1. ZnSiN2 (space group P-6m2): LDA (VWN) computed band gap Eg 0.00 eV
2. WMo2Pt6 (space group C2/m), ε_[001] = -2.4%, uniaxial: PET-OMat-S (machine-learned potential) V/N 15.2 Å3/atom
3. KCrAs2S7 (space group C2), (001) plane strained biaxially by +1.6%: SevenNet-0 (machine-learned potential) V/N 27.5 Å3/atom
4. AuNiSn2 (space group R3): PET-OMat-S (machine-learned potential) isotropic shear modulus μ (Hill approximation) 23.96 GPa, aggregate Young's modulus Y (VRH) 66.14 GPa, elastic tensor component C11 112.5 GPa, elastic tensor component C12 83.24 GPa, elastic tensor component C13 70.89 GPa, elastic tensor component C33 157.7 GPa